{"compound": "Li2PbGeS4", "space_group": "I-42m", "system": "-1.2% uniaxial strain along [001]", "method": "r²SCAN", "strain energy E_s [meV atom⁻¹]": 0.304, "uniaxial stress σ (positive in tension) [GPa]": -0.400}
{"compound": "Ga2AlBAs4", "space_group": "R3m", "method": "r2SCAN+D3(BJ)", "hole effective mass (harmonic mean over directions) [m_e]": 0.142}
{"compound": "CaRuCoAs2", "space_group": "I-4m2", "method": "GGA-PBEsol", "lowest zone-center optical phonon frequency (negative if imaginary) [1/cm]": 132.4, "phonon-limited basal-plane resistivity at room temperature [μΩ-cm]": 67.09, "ρ_ph(300 K) along c [μΩ-cm]": 32.81, "electron-phonon coupling strength λ": 0.783, "mean free path of electrons at room temperature [nm]": 3.452}
{"compound": "rocksalt ScSe", "system": "+0.75% biaxial strain in the (110) plane", "method": "r²SCAN", "lowest zone-center optical phonon frequency (negative if imaginary) [1/cm]": 225.6}
{"compound": "Lu2ZrN3", "space_group": "P-3m1", "method": "r²SCAN", "phonon-limited basal-plane resistivity at room temperature [μΩ-cm]": 17.35, "ρ_ph(300 K) along c [μΩ-cm]": 37.51, "electron-phonon coupling strength λ": 0.405, "mean free path of electrons at room temperature [nm]": 8.915}
{"compound": "Pt3CuAl2", "space_group": "P3m1", "system": "+3.6% biaxial strain in the (0001) plane", "method": "r2SCAN+D3(BJ)-ATM", "density of states within about 0.2 eV of the Fermi energy [states/eV per atom]": 0.472, "strain energy E_s [meV atom⁻¹]": 29.48, "average in-plane stress (σ_xx + σ_yy)/2 (tensile > 0) [GPa]": 8.075}
{"compound": "Hf2NbIrO8", "space_group": "Cmm2", "method": "GGA-PBEsol", "shear sound speed (polycrystalline) [km s⁻¹]": 2.999, "elastic Debye temperature θ_D [K]": 440.8}
{"compound": "Ti8Mo2NiPt", "space_group": "I4/mmm", "system": "+0.75% biaxial strain in the (100) plane", "method": "HSE", "atomic volume [Å³/atom]": 15.7}
{"compound": "Ac4AsPH4Br2", "space_group": "C2/m", "method": "GGA-PBEsol", "formation energy from the elements [eV/atom]": -1.28}
{"compound": "SbSeS", "space_group": "Cm", "method": "HSE06+D3(BJ)", "remark": "doubtful: the cell and its end members may not have kept one structure", "ΔE_mix vs. C2/m SbSe2 and C2/m SbS2 [meV atom⁻¹]": 9.748}
{"compound": "fluorite-type CoSi2", "space_group": "Fm-3m", "system": "+1% biaxial strain in the (001) plane", "method": "r²SCAN", "electrical resistivity at 300 K [μΩ-cm]": 9.3, "experiment": "unstrained CoSi2 (fluorite, Fm-3m): resistivity 15 μΩ cm (298 K, approximate)"}
{"compound": "W2VSi2C5", "space_group": "P3m1", "method": "GGA-PBEsol", "lowest zone-center optical phonon frequency (negative if imaginary) [1/cm]": 49.86}
{"compound": "SrPbO3", "space_group": "R-3", "system": "on the lattice of BaPbO3", "method": "GGA-PBEsol", "lowest zone-center optical phonon frequency (negative if imaginary) [1/cm]": 87.86, "average high-frequency dielectric constant": 4.926, "mean long-wavelength refractive index": 2.220}
{"compound": "PtNi2Co3", "space_group": "P4/mmm", "method": "r2SCAN+SOC", "calculated bandgap [eV]": 0.00}
{"compound": "CrIr2", "space_group": "C2/m", "method": "GGA-PBEsol", "average nearest-neighbor distance at the 12-coordinate Ir site [angstrom]": 2.657}
{"compound": "MoSiGe", "space_group": "P3212", "method": "r2SCAN+SOC", "atomic volume [Å³/atom]": 14.1}